InSb3Se3Te3, neutral Te-on-Se antisite (site 2 of 3) in a sheet, 20-atom cell | r2SCAN meta-GGA | calculated largest eigenvalue gap in the neighborhood of the Fermi level 0.623 eV | calculated occupied-unoccupied gap 0.623 eV
ZrTiSi2(100) surface (Pmn2_1, No. 31), 3.7-Å-thick slab | WC (remark: doubtful: it includes the strain energy of another functional's geometry) | γ_surf 2.16 J/m2
In2GaN3 (P3m1, No. 156), neutral H interstitial (H(i)), pure-element reservoirs, 36-atom supercell | DFT-LDA (remark: doubtful: it includes the strain energy of another functional's geometry) | E_f 0.37 eV
Rb2Cu2Ti2P3N (Fmm2) | DFT (PBEsol) (remark: doubtful: the cell and its end members may not have kept one structure) | RbCuTiN2–RbCuTiP2 mixing energy (P-4m2 endmembers as reference) -22.92 meV per atom
SnSi5 (Amm2, No. 38) | r2SCAN meta-GGA | calculated band-gap energy 0.00 eV
SiGe (Pmma, No. 51) | DFT-LDA | unit-cell edge length a 3.896 angstrom | b-axis length 3.905 angstrom | lattice parameter c 5.502 angstrom | ρ 3.995 g/cm3 | average nearest-neighbor distance 2.370 angstrom | minimum interatomic distance excluding H atoms 2.352 angstrom
Zn3SeTe2(11-20) surface (P3m1, No. 156), 8.5-Å-thick slab | HSE06@PBE | calculated minimum direct band gap 2.562 eV
Ni (nickel), (111) face, 8.1-Å-thick slab | DFT-LDA | magnetic moment per atom 0.65 μ_B/atom